* CuZr [Cm], -0.75% biaxial strain in the (001) plane: DFT (PBE) density of states within about 0.2 eV of the Fermi level 1.044 states/eV per atom, energy relative to the unstrained cell 0.873 meV/atom, mean in-plane stress, positive in tension -0.724 GPa
* TiMoSTe3 [No. 156]: DFT-LDA (remark: doubtful: the gap is so narrow that the bands may be crossed or inverted) theoretical smallest direct gap 0.335 eV
* AuCuCl2 [No. 156]: DFT (PBE) lowest optical phonon at the zone centre (negative if imaginary) -55.67 cm⁻¹
* YScAlN3 [Cm], +3% uniaxial strain along [010]: DFT (PBEsol) volume 11 Å³ per atom
* Nb2TiHfO8 [No. 47]: DFT (PBEsol) density 6.463 g/cm³, mean distance to the nearest neighbour 2.012 Å, lattice constant a 3.038 Å, lattice constant b 6.758 Å, lattice constant c 6.761 Å, mean distance from the Hf site to its 6 nearest neighbours 2.053 Å
* TaMoSeTe3, 2D form, +1% in-plane uniaxial strain perpendicular to the shortest lattice vector: rev-vdW-DF2 (remark: doubtful) work function 5.0 eV
* MnCuZnAl [No. 99]: MACE-MPA-0 (machine-learned potential) shear modulus (Hill average) 51.63 GPa, Young's modulus (Hill average) 135.4 GPa, elastic constant C11 199.0 GPa, elastic constant C12 54.02 GPa, elastic constant C13 109.9 GPa, elastic constant C33 134.6 GPa
* Ge2Ti2Te5 [No. 164], +2% [11-20] uniaxial strain: rev-vdW-DF2 density of states within about 0.2 eV of the Fermi level 0.773 states/eV per atom, energy relative to the unstrained cell 1.992 meV/atom, uniaxial stress, positive in tension 1.137 GPa
* WSi2 [No. 191]: PBEsol+SOC theoretical band gap 0.0 eV; vs measured: WSi2 (hexagonal, P6222): band gap 0.4 eV (film, resistivity vs temperature)
* ScHF [No. 216]: SevenNet-0 (machine-learned potential) formation energy -1.9 eV per atom
* Bi2WO6 [No. 41], +1.6% [001] uniaxial strain, lateral dimensions fixed: HSE06@PBE theoretical band gap 3.6 eV
* HfSi3C2Ge2 [No. 38]: DFT (PBE) (remark: doubtful: it includes the strain energy of another functional's geometry) formation energy 0.2 eV per atom